orthorhombic Au5Ag4In2 (Pbam, No. 55), neutral antisite Au on the In sublattice, supercell size: 44 atoms, reference: pure elements / PET-MAD-S 1.6 (machine-learned potential) / defect formation enthalpy ΔHf: 0.37 eV
tetragonal HfZr3VN5 (I4mm, No. 107), neutral N monovacancy (next to 4 V and 2 Zr), supercell size: 50 atoms, reference: pure elements / PBEsol (remark: not the ground state) / defect formation enthalpy ΔHf: 1.65 eV
tetragonal ScCu4P2 (P42/mnm, No. 136), neutral antisite Cu on the Sc sublattice, supercell size: 28 atoms, reference: pure elements / GAM (remark: doubtful: it includes the strain energy of another functional's geometry) / defect formation enthalpy ΔHf: 3.05 eV
hexagonal ordered SrAuP0.5As0.5 (P-6m2, No. 187), neutral Au monovacancy (next to 3 P), supercell size: 24 atoms, reference: pure elements / HSE06 (remark: doubtful: it includes the strain energy of another functional's geometry) / defect formation enthalpy ΔHf: 0.72 eV